Simulation summary

dried non-crystalline SiO<sub>2</sub> with strained, surface-exposed Si and free OH at an areal density of 1.4 nm⁻², C atom (bonded to 3 H and C) of intact adsorbed BuOH, adsorption density 0.69 nm⁻² by HSE06 ΔSCF on r2SCAN+rVV10 geometries (remark: not checked against measurements; one small patch, and a learned potential made the glass; the surface is metastable, as it has a lower form) → core-level C 1s binding-energy shift (relative to C bonded to 3 H and C in gaseous BuOH) 0.13 eV